Calculated properties

Q: What does r²SCAN give for Ge2InO8Sb (C2/c)?
A: The mass per unit volume is 6.73 g/cm^3, the energy above the convex hull of competing phases is 32 meV per atom and the cohesive energy per atom is 4.69 eV atom⁻¹.

Q: What does r²SCAN give for BCdF10Ta (P21/c)?
A: The mass per unit volume is 4.80 g/cm^3, the energy above the convex hull of competing phases is -8 meV per atom and the cohesive energy per atom is 5.01 eV atom⁻¹.

Task: estimate the r²SCAN result for Cu2Ga (I4/mmm).
Answer: mass per unit volume 8.72 g/cm^3, energy above the convex hull of competing phases 51 meV per atom, cohesive energy per atom 3.60 eV atom⁻¹ and N(E_F) 0.24 per eV per atom

Task: estimate the r²SCAN result for AuTh (Cmcm).
Answer: mass per unit volume 13.67 g/cm^3

Q: What does r²SCAN+rVV10 give for C3FeKN3 (Fm-3m)?
A: The mass per unit volume is 2.38 g/cm^3, the energy above the convex hull of competing phases is 80 meV per atom and the cohesive energy per atom is 5.59 eV atom⁻¹.

Q: What does r²SCAN give for As2Ir2Na (I4/mmm)?
A: The mass per unit volume is 9.34 g/cm^3, the cohesive energy per atom is 4.64 eV atom⁻¹ and the N(E_F) is 0.26 per eV per atom.

Q: What does r²SCAN give for HgTiTe2 (P63/mmc)?
A: The mass per unit volume is 7.04 g/cm^3, the energy above the convex hull of competing phases is 22 meV per atom, the cohesive energy per atom is 3.02 eV atom⁻¹ and the N(E_F) is 0.31 per eV per atom.

Q: What does r²SCAN give for SrCuC (C2/m)?
A: The mass per unit volume is 4.40 g/cm^3, the cohesive energy per atom is 4.46 eV atom⁻¹ and the N(E_F) is 0.413 per eV per atom.